Calculated properties

With r2SCAN+rVV10, we obtain for cubic Mo3Ge (111) with a rhombohedral PtTe (0001) overlayer a work of separation per unit area of 2.55 J/m^2, a minimum atom–atom distance between film and substrate of 2.72 Å and a CPD of 0.79 eV.
Calculations on the cubic GaP (110)/tetragonal CuGaSe2 (110) heterointerface with r2SCAN+rVV10 with HSE06 band edges (remark: this method missed its lab check) yield a conduction-band edge of the film above that of the substrate of 0.65 eV.
With r2SCAN+rVV10, we obtain for I-42d CuInS2(101) on I-42d CuAlSe2(101) a work of separation per unit interface area of 1.37 J/m^2, a d_min across the interface of 2.25 Å and an interface dipole of 0.18 eV.
Calculations on Al (111) on MgAl2O4 (001) with r2SCAN+rVV10 with HSE06 band edges yield a Schottky barrier height for electrons of 2.50 eV.
With r2SCAN+rVV10, we obtain for Nb (110) on BeO (10−10) (remark: this method failed a lab check: a work of adhesion's change between two substrates) an interface separation energy of 1.04 J/m^2, an adhesion work (no more than twice the surface energy of the metal) of 1.04 J/m^2 and a θc of 126 degrees.
With r2SCAN, we obtain for AlGaN2 (000-1) with a Zr5Si3 overlayer an interfacial energy of 0.60 J/m^2.
Calculations on Fm-3m Xe(110) on Ibam SiSe2(010) with r2SCAN+rVV10 with HSE06 band edges yield a valence-band edge of the film above that of the substrate of -1.84 eV and a conduction-band edge of the film above that of the substrate of 2.47 eV.
Calculations on a film of a-Sc2O3 on GaN with r2SCAN with hybrid band edges (remark: a learned potential made the glass) yield a VBO (hole barrier) of 1.067 eV. Measurements on the interface of GaN with Sc2O3 find a valence band offset of 0.8 eV (GaN's edge is the higher, pulsed laser deposited film, XPS).
With r2SCAN+rVV10, we obtain for cubic BaSe (100) with a trigonal CdAs2O6 (10-12) overlayer a work of separation per unit area of 1.15 J/m^2, a minimum atom–atom distance between film and substrate of 2.44 Å and an interface dipole of 2.29 eV.
With r2SCAN with hybrid band edges, we obtain for a film of a-La0.8Mg0.2O1.02N0.25 on GaN (remark: a learned potential made the glass) a VBO (hole barrier) of -0.615 eV.
With r2SCAN+rVV10, we obtain for trigonal SrZn2As2 (0001) with a hexagonal NiSb (10-11) overlayer a minimum atom–atom distance between film and substrate of 2.32 Å and an interface dipole of -0.02 eV.
With r2SCAN with HSE06 band edges, we obtain for a Lu3Hf gate on a-SiO2 (remark: a learned potential made the glass; doubtful) a Schottky barrier height for holes of 5.916 eV.
With r2SCAN+rVV10, we obtain for tetragonal ZrO2 (001) with a cubic LuMg (100) overlayer (remark: this method failed a lab check: work of separation) a work of separation per unit area of 3.23 J/m^2.
With r2SCAN, we obtain for a film of a-Ga0.6Al0.4O1.5 on GaN (remark: a learned potential made the glass) a ρ (insulator) of 4.226 g/cm^3 and an ε_inf (insulator) of 3.096.
With r2SCAN+rVV10, we obtain for tetragonal MnPt (101) with a cubic Ta (110) overlayer a work of separation per unit area of 4.34 J/m^2, a minimum atom–atom distance between film and substrate of 2.58 Å and a CPD of -0.02 eV.
With HSE06+SOC, we obtain for a ZnTe0.125S0.875/Cd0.25Zn0.75S heterostructure, pseudomorphic on ZnSe(001) a conduction-band edge of the second layer above that of the first layer of -0.220 eV, a valence-band edge of the first layer above that of the second layer of 0.516 eV, a calculated Eg(first layer) of 2.437 eV and a calculated Eg(second layer) of 2.732 eV.
Calculations on SrHfO3/KNb0.5Sb0.5O3 on SrHfO3(001) with a dielectric-dependent hybrid+SOC (remark: this method failed a lab check: barrier for electrons) yield a conduction-band edge of the second layer above that of the first layer of -2.254 eV.
With r2SCAN with HSE06 band edges, we obtain for Si (100) with a Ni3Al overlayer (remark: this method failed its lab check) a Schottky barrier height for electrons of 0.48 eV and a Schottky barrier height for holes of 0.64 eV.
Calculations on monoclinic Y2SiO5 (10-1) with a trigonal Sc2C (01-11) overlayer with r2SCAN+rVV10 with HSE06 band edges (remark: this method failed a lab check: a barrier's change between two metals on one substrate) yield a Schottky barrier height for electrons of 1.32 eV and a Schottky barrier height for holes of 5.24 eV.
With r2SCAN with HSE06 band edges, we obtain for InAlAs2 (001) with a Hf5Ga3 overlayer (remark: this method failed its lab check) a Schottky barrier height for electrons of 0.52 eV and a Schottky barrier height for holes of 0.84 eV.
With r2SCAN+rVV10, we obtain for Mo(110) on Li3PO4(110) (lithiophosphate structure) an interface spacing of 2.39 Å.
With r2SCAN+rVV10, we obtain for P21/m Ta2Se3(10-1) on Pm-3m CsHgF3(100) (remark: this method failed a lab check: work of separation) a work of separation per unit area of 1.04 J/m^2.
With r2SCAN+rVV10, we obtain for P63/mmc WSe2(0001) on R-3 CrI3(0001) a work of separation per unit area of 0.25 J/m^2, a minimum atom–atom distance between film and substrate of 3.80 Å and an interface dipole of -0.01 eV.
With r2SCAN+rVV10, we obtain for orthorhombic Bi2S3 (100) with a tetragonal ZrSiSe (001) overlayer (remark: this method failed a lab check: work of separation) a work of separation per unit area of 0.30 J/m^2.
Calculations on hexagonal WN (0001) with a cubic BN (110) overlayer with r2SCAN+rVV10 (remark: this method missed its lab check) yield a film's out-of-plane static permittivity of 7.13.
With r2SCAN+rVV10, we obtain for cubic ZnRh2O4 (110) with a cubic CsCl (110) overlayer a work of separation per unit area of 1.17 J/m^2, a minimum atom–atom distance between film and substrate of 2.37 Å and an interface dipole of -1.99 eV.
With r2SCAN+rVV10, we obtain for cubic Mg3NF3 (100) with a rhombohedral Ge4As2Te7 (0001) overlayer a work of separation per unit area of 0.35 J/m^2, a minimum atom–atom distance between film and substrate of 3.33 Å and an interface dipole of 0.25 eV.
Calculations on cubic PtP2 (100) with an orthorhombic PtSi (100) overlayer with r2SCAN+rVV10 (remark: this method failed a lab check: work of separation) yield a work of separation per unit area of 2.32 J/m^2.
Calculations on BeTe (110) with a Ni3Ge overlayer with r2SCAN with HSE06 band edges (remark: this method failed its lab check) yield a Schottky barrier height for electrons of 1.66 eV and a Schottky barrier height for holes of 0.74 eV.
Calculations on cubic DyNiSb (110) with a tetragonal AlGaAs2 (112) [zincblende (110)] overlayer with r2SCAN+rVV10 yield a work of separation per unit area of 1.39 J/m^2, a minimum atom–atom distance between film and substrate of 2.37 Å and an interface dipole of 0.98 eV.
Calculations on the PtSTe/phosphorene vdW heterojunction with r2SCAN+rVV10 yield a binding energy per unit area of 18.52 meV/Å², an interlayer separation of 3.627 Å and an interface dipole of -0.153 eV.
Calculations on TiSi2 (010) (Cmcm) with a trigonal Ta2N (11-2-1) overlayer with r2SCAN+rVV10 yield a work of separation per unit area of 3.58 J/m^2, a minimum atom–atom distance between film and substrate of 2.48 Å and a CPD of 0.07 eV.